Computed values

| compound | space group | case | functional | result |
|---|---|---|---|---|
| S$_{5}$SeSn$_{2}$V | P3m1 | -1.6% uniaxial strain along [1-100] | rev-vdW-DF2 | lattice constant a 3.546 Å; lattice constant c 17.63 Å; density 4.518 g/cm³; mean distance to the nearest neighbour 2.514 Å; shortest distance from Sn to its first shell of neighbours 2.550 Å; longest distance from Sn to its first shell of neighbours 2.569 Å |
| Co$_{3}$RuSi$_{8}$ | R$\bar{3}$m | at 7.5 GPa | PBE | lattice constant a 3.737 Å; lattice constant c 38.34 Å; density 5.399 g/cm³; mean distance to the nearest neighbour 2.283 Å |
| C$_{4}$NbTa$_{3}$ | Cmmm | - | PBEsol | lattice constant a 6.286 Å; lattice constant b 8.878 Å; lattice constant c 3.146 Å; density 12.94 g/cm³; mean distance to the nearest neighbour 2.216 Å |
| HfSe$_{6}$SnV | P3m1 | - | rev-vdW-DF2 | lattice constant a 3.695 Å; lattice constant c 18.06 Å; density 6.394 g/cm³; mean distance to the nearest neighbour 2.642 Å |
| VSnSe4 | P3m1 | at 1.5 GPa | PBE+D3(BJ) | lattice constant a 3.618 Å; lattice constant c 11.53 Å; density 6.169 g/cm³; mean distance to the nearest neighbour 2.599 Å; mean distance from the V site to its 6 nearest neighbours 2.533 Å |
| AlGaN$_{3}$Sc | Imm2 | - | PBE | lattice constant a 3.027 Å; lattice constant b 4.387 Å; lattice constant c 9.039 Å; density 5.082 g/cm³; mean distance to the nearest neighbour 2.085 Å; shortest distance from Ga to its first shell of neighbours 2.070 Å |
| Cd$_{2}$Mg$_{2}$S$_{3}$Te | Pmmm | at 2 GPa | r2SCAN | lattice constant a 3.869 Å; lattice constant b 5.520 Å; lattice constant c 7.776 Å; density 4.972 g/cm³; mean distance to the nearest neighbour 2.681 Å; shortest distance from Cd to its first shell of neighbours 2.619 Å |
| ZrGeO4 | Cmmm | at 3 GPa | PBEsol | lattice constant a 6.505 Å; lattice constant b 6.643 Å; lattice constant c 3.051 Å; density 5.740 g/cm³; mean distance to the nearest neighbour 1.933 Å; shortest distance from Zr to its first shell of neighbours 2.053 Å |
| MoO$_{12}$W$_{3}$ | P4mm | +0.75% biaxial strain in the (001) plane | PBEsol | lattice constant a 5.360 Å; lattice constant c 7.828 Å; density 6.197 g/cm³; mean distance to the nearest neighbour 1.834 Å; shortest distance from Mo to its first shell of neighbours 1.739 Å; longest distance from Mo to its first shell of neighbours 1.904 Å |
| HfO$_{8}$Zr$_{3}$ | I$\bar{4}$2m | -0.75% biaxial strain in the (110) plane | PBEsol | lattice constant a 5.059 Å; lattice constant c 10.27 Å; density 7.329 g/cm³; mean distance to the nearest neighbour 2.069 Å; shortest distance from Zr to its first shell of neighbours 2.067 Å; longest distance from Zr to its first shell of neighbours 2.083 Å |
| Sn2WMoS8 | Pmm2 | +1.5% uniaxial strain along [100] | PBE+D3(BJ) | lattice constant a 3.417 Å; lattice constant b 10.61 Å; lattice constant c 6.531 Å; density 5.427 g/cm³; mean distance to the nearest neighbour 2.436 Å; shortest distance from Mo to its first shell of neighbours 2.354 Å |
| C$_{2}$ScTa | R$\bar{3}$m | +1.6% biaxial strain in the (0001) plane | PBEsol | lattice constant a 3.221 Å; lattice constant c 15.62 Å; density 8.873 g/cm³; mean distance to the nearest neighbour 2.248 Å; shortest distance from Ta to its first shell of neighbours 2.226 Å; longest distance from Ta to its first shell of neighbours 2.226 Å |